Crystal  Symmetry  Case  Method  Result
PbMoF6  #149  +3% uniaxial strain along [0001]  hybrid DFT (HSE06)  max. atomic spin moment ms 1.731 μ_B; strain energy 1.676 meV per atom; uniaxial tensile stress (negative in compression) 1.050 GPa
Ge9Si2C  #156  -  hybrid DFT (HSE06)  computed E_gap 0.00 eV
Mg5RhAg  #123  -  DFT-PBEsol  lowest optical-branch frequency at the BZ center (negative for an imaginary mode) 76.45 cm^-1
Pd2PtCo5  #65  -  DFT (r2SCAN)  atomic volume 12.7 Å3/atom
Ga2Al5P4As3  R3m  -  DFT-PBEsol  directionally averaged hole effective mass (harmonic mean) 0.230 m_e
Yb4P2O  #139  -  DFT (r2SCAN)  strong optical absorption onset E_onset at 10 μm⁻¹ 2.510 eV; reflectance R at λ = 589 nm 25.53 %; n(589 nm) 3.017; Im(ñ) at 589 nm 0.265; n(193 nm) 1.696; Im(ñ) at 193 nm 1.638
K2CeF6  #189  -  PBEsol+U  computed E_gap 2.33 eV
C2H3P  #36  -  DFT (LDA)  atomic volume 11.1 Å3/atom